## CuB2C8N8 [C2/m], sheet, 1 layer
r2SCAN+D3(BJ)-ATM results
electron affinity: 7.40 eV

## TiIrSi [P31m], neutral Ti-on-Ir antisite, 27-atom cell
HSE06 results
remark: doubtful: the average over energy may be far from the value at the Fermi level itself, and can even change the other way
D(E) averaged from about 0.4 eV below to about 0.4 eV above E_F: 0.332 states/eV per atom

## MgCd3ZnTe5 [Cm, No. 8], neutral Te-site vacancy (next to 3 Cd and 1 Mg), 30-atom supercell, referenced to the pure elements
PBEsol results
remark: doubtful
E_form: 2.61 eV

## HgSnBi2 [Fm-3m, No. 225], (110) facet, 13.5 Å thick layer
WC results
remark: doubtful: it includes the strain energy of another functional's geometry
surface energy γ: 0.41 J/m²

## Lu5Si3 [P6_3/mcm, No. 193], neutral Si-site vacancy, 32-atom simulation cell
PBEsol results
D(E) averaged from about 0.4 eV below to about 0.4 eV above E_F: 0.619 states/eV per atom

## La2RhBi4 [P-4m2, No. 115], neutral Bi-site vacancy (site 3 of 3), 28-atom simulation cell
HSE06 results
D(E) averaged from about 0.4 eV below to about 0.4 eV above E_F: 0.527 states/eV per atom

## C15 Mg2Th, neutral B in an interstitial position, 24-atom cell, Mg-rich growth conditions
MS-PBEl results
remark: doubtful: it includes the strain energy of another functional's geometry
E_form: 1.07 eV

## Rh2Sb [Pnma, No. 62], (100) facet, 11.4 Å thick layer
HSE06 results
D(E) averaged from about 0.4 eV below to about 0.4 eV above E_F: 0.558 states/eV per atom

## CaPb [P4/mmm, No. 123], (110) facet, 10.1 Å thick layer
PBEsol results
work function: 2.97 eV

## AlB2N3 [Pm], neutral Al vacancy (site 1 of 2), 48-atom cell
AM05 results
M_tot per cell: 2.964 μ_B
maximum local spin moment: 0.519 μ_B

## VN [I4_1md, No. 109], (110) facet, 4.7 Å thick layer
HISS results
VBM depth below vacuum: 3.92 eV

## La4Sn3 [I-43d], Ca substituting for La, 12.5% Ca
HSE06 results
D(E) averaged from about 0.4 eV below to about 0.4 eV above E_F: 0.531 states/eV per atom

## MoAl4 [Cm, No. 8], Cd atom occupying a Mo lattice site (10-fold site), substitution level 1/6
HSE06 results
remark: doubtful: it includes the strain energy of another functional's geometry
substitution energy E_sub: 3.09 eV

## Cd3Se2Te [Imm2, No. 44], P atom occupying a Se lattice site, substitution level 1/10
MACE-MPA-0+D3(BJ) (machine-learned potential) results
substitution energy E_sub: 1.23 eV

## Zr4Ti3N7 [P-1, No. 2], neutral antisite Ti on the Zr sublattice (site 1 of 2), 28-atom supercell, referenced to the pure elements
AM05 results
remark: doubtful: it includes the strain energy of another functional's geometry
E_form: 0.39 eV

## Sc3Au2CuZn3 [P-62m, No. 189]
LDA results
D(E) averaged from about 0.2 eV below to about 0.2 eV above E_F: 0.650 states/eV per atom

## PtNiGe2 [P2_1/m, No. 11]
rev-vdW-DF2 results
D(E) averaged from about 0.4 eV below to about 0.4 eV above E_F: 0.357 states/eV per atom

## NiCu5 [P-3m1], (10-10) surface, 8.7 Å film
LDA results
remark: doubtful: it includes the strain energy of another functional's geometry
surface energy γ: 2.61 J/m²

## In5P3AsSb [Cm, No. 8]
r2SCAN+D4 results
calculated largest energy gap near the Fermi level: 0.298 eV
calculated E_LUMO − E_HOMO: 0.298 eV

## MgPtSn [F-43m, No. 216], neutral Mg-site vacancy, 24-atom supercell, referenced to the pure elements
MS2 results
remark: doubtful: it includes the strain energy of another functional's geometry
E_form: 2.50 eV

## La4Y4Bi3Sb [I4mm, No. 107]
HISS results
calculated electronic band gap: 0.00 eV

## InGaAl4Sb6 [Pm], neutral Ga-on-Sb antisite (site 4 of 6), 48-atom cell, from the pure elements
PBEsol results
remark: doubtful
E_form: 1.77 eV

## GaAl2P2Sb [I-4m2, No. 119], (100) facet, 8.0 Å thick layer
PBEsol results
electron affinity: 4.32 eV

## BaSrRu2O6 [I-42m, No. 121], (100) facet, 11.1 Å thick layer
r2SCAN results
mean nearest-neighbor separation: 2.072 Å
film thickness (nucleus to nucleus): 10.55 Å
minimum distance between any two atoms: 1.835 Å

## ScZr3Co8 [R3m, No. 160], Lu atom occupying a Sc lattice site, substitution level 1/4
PET-OMat-S (machine-learned potential) results
substitution energy E_sub: 0.26 eV

## B11 TiAg [P4/nmm, No. 129]
r2SCAN results
D(E) averaged from about 0.4 eV below to about 0.4 eV above E_F: 0.518 states/eV per atom

## CaH4O2BrCl [Cm]
HSE06 results
remark: doubtful: it includes the strain energy of another functional's geometry
excess enthalpy over a mechanical mixture of C2/m CaH4O2Br2 and C2/m CaH4O2Cl2: 2.157 meV per atom

## IrPt [I4_1/amd, No. 141], (001) facet, 15.5 Å thick layer
HSE06 results
calculated electronic band gap: 0.00 eV

## NiSeS [P2_13, No. 198], (001) facet, 5.7 Å thick layer
r2SCAN+rVV10 results
electron affinity: 5.17 eV

## Cu4Zn4Al [I4/mmm, No. 139], Au atom occupying a Zn lattice site, substitution level 1/12
SevenNet-l3i5 (machine-learned potential) results
substitution energy E_sub: -0.27 eV

## SrAg2Al5 [Immm, No. 71]
HSE06 results
D(E) averaged from about 0.4 eV below to about 0.4 eV above E_F: 0.256 states/eV per atom

## ScNbN2 [P6_3/mmc, No. 194]
HISS results
calculated electronic band gap: 0.67 eV